crystal & space group & case & method & remark & result \\
\hline
Rb3MoN3 & C2/m, no. 12 & - & DFT-HSE06 & - & computed E$_g$ (direct) 2.44 eV; ρ 4.14 g/cc \\
LaGaSnO5 & Pbam & (100) surface & DFT-r2SCAN & - & surface formation energy 1.07 J/m² \\
LuYO3 & P63/mmc & - & DFT-r2SCAN & - & incompressibility 152 GPa \\
TlI$_2$(011) slab & P2$_1$/c, No. 14 & - & r2SCAN+rVV10 & - & surface formation energy 0.20 J/m² \\
Sc$_2$LuNdO$_6$(111) slab & Ibca, No. 73 & - & DFT-r2SCAN & 4f levels left out & valence band maximum below the vacuum level 5.70 eV \\
BiPbBaTlAsF$_5$ & P3m1, No. 156 & - & rev-vdW-DF2 & - & volume per atom 22.8 A^3/atom \\
Ta$_2$Sr$_3$O$_8$ & I4$_1$/a, No. 88 & - & DFT-r2SCAN & - & incompressibility 117 GPa \\
IrZnSbS$_2$ & Pca2$_1$, No. 29 & - & the Wannier-Mott model (on r2SCAN's masses and permittivity) & by the Wannier-Mott model & computed E$_b$ of the optical-gap exciton 0.06 eV \\